Br/Si(100), coverage 8.5 Br nm⁻², adsorbed on the clean p(2×2) buckled-dimer reconstruction, removal of one surface atom as SiBr2(g), surface unit cell of 1.18 nm² / r²SCAN+rVV10 (remark: not checked against measurements; a rebuilt layer, which a real surface needn't reach; an upper bound) / lowest removal energy found among the sites, with any ligands supplied by the surface 1.31 eV
initially bare Al(100), after adsorbing 12.6 Cl per nm², removal of one surface atom as AlCl3(g), 1.27 nm² cell / rev-vdW-DF2//r²SCAN+rVV10 (remark: not checked against measurements; a rebuilt layer, which a real surface needn't reach; an upper bound) / lowest removal energy found among the sites, with any ligands supplied by the surface 1.08 eV
2×1-reconstructed Si0.5Ge0.5(100) surface, one H per dimer atom, after 3.3 H per square nanometre are replaced by F, removal of one surface atom as GeF4(g), surface unit cell of 1.23 nm² / rev-vdW-DF2//r²SCAN+rVV10 (remark: not checked against measurements; an upper bound; one random arrangement of the alloy) / lowest removal energy found among the sites, with any ligands supplied by the surface 8.73 eV
originally adsorbate-free amorphous InGaZnO4 following oxygen-to-chlorine exchange (6.0 O removed per nm², 2 Cl added per O removed), removal of one surface atom as GaCl3(g), surface unit cell of 1.16 nm² / RPBE//r²SCAN+rVV10 (remark: not checked against measurements; a rebuilt layer, which a real surface needn't reach; an upper bound; one patch of a glass that a learned potential made) / lowest removal energy found among the sites, with any ligands supplied by the surface -0.33 eV
HF-adsorbed a-HfO2 (15.1 HF/nm², initially bare surface), removal of one surface atom as HfF4(g), surface unit cell of 1.20 nm² / RPBE//r²SCAN+rVV10 (remark: not checked against measurements; a rebuilt layer, which a real surface needn't reach; an upper bound; one patch of a glass that a learned potential made) / lowest removal energy found among the sites, with any ligands supplied by the surface 1.16 eV
initially bare Cu(111), after adsorbing 4.6 N per nm², removal of one surface atom as Cu(g), 0.66 nm² cell / r²SCAN+rVV10 (remark: not checked against measurements; a rebuilt layer, which a real surface needn't reach; an upper bound) / lowest removal energy found among the sites, with any ligands supplied by the surface 4.71 eV